DFT results

With r2SCAN meta-GGA, we obtain for Pb2CdNpO6 (P21/c) a sizes of spin moments (with spin-orbit coupling, Np) of 0.91 μB.

With r²SCAN+U, we obtain for monoclinic PtMnAsO₆ (C2/c) a sizes of spin moments (with spin-orbit coupling, Mn) of 3.58 μB and a net spin moment (with spin-orbit coupling) of 4.01 μB per formula unit.

Calculations on URu2Si2 (I4/mmm) with r2SCAN meta-GGA yield a sizes of spin moments (with spin-orbit coupling, U) of 2.08 μB and a net spin moment (with spin-orbit coupling) of 2.11 μB per formula unit.

Calculations on tetragonal Pt₁₂Mn₃Cr (P4/mmm) with r2SCAN meta-GGA yield a sizes of spin moments (with spin-orbit coupling, Cr) of 2.99 μB, a sizes of spin moments (with spin-orbit coupling, Mn) of 4.06 μB and a net spin moment (with spin-orbit coupling) of 16.39 μB per formula unit.

With r2SCAN meta-GGA, we obtain for orthorhombic SnFe₂ (Pnma) a sizes of spin moments (with spin-orbit coupling, Fe) of 2.79 μB and a net spin moment (with spin-orbit coupling) of 5.30 μB per formula unit.

Calculations on K4NpO5 (P-1) with r²SCAN+U yield a sizes of spin moments (with spin-orbit coupling, Np) of 0.96 μB.

With r²SCAN+rVV10, we obtain for cubic PuKCs₂Br₆ (Fm-3m) a sizes of spin moments (with spin-orbit coupling, Pu) of 4.60 μB and a net spin moment (with spin-orbit coupling) of 4.85 μB per formula unit.

Calculations on trigonal Cs₃CmSb₂O₆ (P-3m1) with r2SCAN meta-GGA yield a sizes of spin moments (with spin-orbit coupling, Cm) of 6.25 μB.

With r²SCAN+U, we obtain for CsHg2UI6 (R-3) a sizes of spin moments (with spin-orbit coupling, U) of 1.42 μB.

With r2SCAN meta-GGA, we obtain for tetragonal MnAgOTe (P4/nmm) a sizes of spin moments (with spin-orbit coupling, Mn) of 3.73 μB.

With r2SCAN meta-GGA, we obtain for orthorhombic YbGdS₃ (Cmcm) a sizes of spin moments (with spin-orbit coupling, Gd) of 6.94 μB and a sizes of spin moments (with spin-orbit coupling, Yb) of 0.64 μB.

With r2SCAN meta-GGA, we obtain for rhombohedral Ir₃CoFe (R3m) a sizes of spin moments (with spin-orbit coupling, Fe) of 3.02 μB, a sizes of spin moments (with spin-orbit coupling, Co) of 2.02 μB and a net spin moment (with spin-orbit coupling) of 0.90 μB per formula unit.

Calculations on EuBiW2O9 (Pnma) with r2SCAN meta-GGA yield a sizes of spin moments (with spin-orbit coupling, Eu) of 5.90 μB and a net spin moment (with spin-orbit coupling) of 5.97 μB per formula unit.

Calculations on monoclinic PaMn₂Na₃Te₆ (C2/m) with r²SCAN+rVV10 yield a sizes of spin moments (with spin-orbit coupling, Mn) of 4.45 μB.

With r²SCAN+U, we obtain for triclinic PuAgK₂Cl₈ (P-1) a sizes of spin moments (with spin-orbit coupling, Ag) of 0.37 μB and a sizes of spin moments (with spin-orbit coupling, Pu) of 3.65 μB.

With r²SCAN+rVV10, we obtain for YbYCl6 (C2) a sizes of spin moments (with spin-orbit coupling, Yb) of 0.80 μB.

Calculations on cubic Bi₂Gd₂O₇ (Fd-3m) with r2SCAN meta-GGA yield a sizes of spin moments (with spin-orbit coupling, Gd) of 6.85 μB and a net spin moment (with spin-orbit coupling) of 12.84 μB per formula unit.

Calculations on Ti4Nb3Bi (P4/mmm) with r2SCAN meta-GGA yield a sizes of spin moments (with spin-orbit coupling, Ti) of 0.89 μB.

With r²SCAN+rVV10, we obtain for rhombohedral AmCs₈O₆ (R-3) a sizes of spin moments (with spin-orbit coupling, Am) of 4.51 μB.

With r²SCAN+rVV10, we obtain for monoclinic PuFr₂Te₃ (C2/m) a sizes of spin moments (with spin-orbit coupling, Pu) of 4.40 μB and a sizes of spin moments (with spin-orbit coupling, Te) of 0.14 μB.

With r2SCAN meta-GGA, we obtain for tetragonal SnRuMn₂ (I-4m2) a sizes of spin moments (with spin-orbit coupling, Mn) of 3.79 μB.

Calculations on Ta2Nb3Fe (Cmmm) with r2SCAN meta-GGA yield a sizes of spin moments (with spin-orbit coupling, Fe) of 1.99 μB.

Calculations on CsLiPuO3 (P21/m) with r2SCAN meta-GGA yield a sizes of spin moments (with spin-orbit coupling, Pu) of 3.33 μB and a net spin moment (with spin-orbit coupling) of 3.86 μB per formula unit.

Calculations on monoclinic PuK₂I₄Cl₂ (C2/m) with r²SCAN+U yield a sizes of spin moments (with spin-orbit coupling, Pu) of 3.85 μB.

With r2SCAN meta-GGA, we obtain for tetragonal Np₂Li₂NaO₇ (I4/mmm) a sizes of spin moments (with spin-orbit coupling, Np) of 1.16 μB.

With r²SCAN+U, we obtain for tetragonal Cu₂BiNaF₈ (I422) a sizes of spin moments (with spin-orbit coupling, Cu) of 0.79 μB.

With r2SCAN meta-GGA, we obtain for orthorhombic SnAlLa₂ (Amm2) a sizes of spin moments (with spin-orbit coupling, La) of 0.18 μB and a net spin moment (with spin-orbit coupling) of 1.03 μB per formula unit.

With r2SCAN meta-GGA, we obtain for Na4ReO5 (P-1) a sizes of spin moments (with spin-orbit coupling, Re) of 0.40 μB and a net spin moment (with spin-orbit coupling) of 0.96 μB per formula unit.

With r2SCAN meta-GGA, we obtain for hexagonal Ir₆CrNb (P-6m2) a sizes of spin moments (with spin-orbit coupling, Cr) of 2.22 μB.

Calculations on monoclinic MoWGaO₆ (Pc) with r²SCAN+U yield a sizes of spin moments (with spin-orbit coupling, W) of 0.45 μB and a sizes of spin moments (with spin-orbit coupling, Mo) of 1.11 μB.

Calculations on monoclinic MnCuNaTe₃ (P2₁/m) with r²SCAN+rVV10 yield a sizes of spin moments (with spin-orbit coupling, Mn) of 3.85 μB and a net spin moment (with spin-orbit coupling) of 3.37 μB per formula unit.

With r2SCAN meta-GGA, we obtain for triclinic PbCu₂Se₃O₉ (P-1) a sizes of spin moments (with spin-orbit coupling, Cu) of 0.66 μB.